We ran PBEsol on the (11-20) surface of akimotoite (MgSiO3) in R-3 (7.1 Å film) (remark: doubtful: it includes the strain energy of another functional's geometry) and found that its surface formation energy is 1.5 J/m2.